DFT results

1. bare C54-TiSi2(001) versus amorphous Si3N4 with 4.3 NH2 and 4.3 NH per nm², initial uptake of tris(acetylacetonato)ruthenium with no inhibitor, precursor at 10 Pa: transition-state theory on optB88-vdW//r2SCAN+rVV10 (no better than guessing on published processes) (remark: r2SCAN+rVV10 missed its lab check on sticking probabilities; first steps on ideal surfaces, not a film's selectivity; one patch of a glass that a learned potential made; the slab has a lower form; this approach missed its lab check on selectivity; uptake on TiSi2(001) may be too high) log10 of the uptake rate on TiSi2(001) over that on Si3N4 at 150 °C 10.5, log10 of the uptake rate on TiSi2(001) over that on Si3N4 at 250 °C 10, log10 of the uptake rate on TiSi2(001) over that on Si3N4 at 350 °C 9.6